Ba2TeF2 in I4/mmm by r²SCAN+rVV10 => computed E_g^dir 2.70 eV, computed energy gap including spin-orbit interaction 2.43 eV